With WC, we obtain for Pb2MgZnS4 (Pm) (on the lattice of Pb2MgZnSe4) (remark: doubtful: a control may not isolate what it is meant to, or may not be quite as described) an electron effective mass of 0.54 m_0.
With HSE06, we obtain for Na3AlF6 (I4/mmm) an electron effective mass of 0.63 m_0.
Calculations on Ta₄Fe₂NiPdSn₄ (I4̄, tetragonal) with HSE06 yield an electron effective mass of 0.74 m_0.
Calculations on NaBSe₂ (I4̄2d, tetragonal) with HSE06 yield an electron effective mass of 0.59 m_0.